Calculated properties

Within LDA, SnSrHf2O6 in Amm2 (remark: doubtful) is found to have a hole mass (harmonic mean over directions) of 1.389 m_e.

Within EAM (force field), W15Co in Pm-3m is found to have a lowest optical phonon at the zone centre (negative if imaginary) of 118.2 cm⁻¹.

NbOTe in Cmmm was studied in PBEsol, where its density of states within about 0.2 eV of the Fermi level equals 0.717 states/eV per atom.

Within PBE+rVV10L, orthorhombic RuTe2 (ε_[100] = +1.2%, uniaxial) is found to have an energy relative to the unstrained cell of 1.282 meV/atom and a uniaxial stress, positive in tension of 1.522 GPa.

Zn2PdAl in F-43m was studied in revPBE, where its volume equals 15.0 Å³/atom.

HfW3Si4 in Pmm2 was studied in PBEsol, where its density of states within about 0.2 eV of the Fermi level equals 0.413 states/eV per atom.

Within PBEsol, Au2PbPSb in Amm2 (ε_[010] = +2.4%, uniaxial) is found to have a computed band gap of 0.00 eV.

Within PET-MAD-S 1.6 (machine-learned potential), Mo2WS9 in P-3m1 is found to have a bulk modulus of 105 GPa.

Cd2AsCl in P3m1 ((0001) in-plane biaxial strain of +1%) was studied in optB86b-vdW, where its computed band gap equals 0.00 eV.

Within r2SCAN, Pt3PdGeSi3 in Pm ((100) in-plane biaxial strain of -1.5%) is found to have a computed band gap of 0.00 eV.

Within HSE06, In2Ga2N3As in Pm (remark: doubtful: the step to a band edge, which was taken from another method's bands, may not hold here) is found to have a computed band gap of 0.00 eV.

Within r2SCAN+D4, Be2BiBr in P3m1 is found to have a formation energy of 0.13 eV/atom.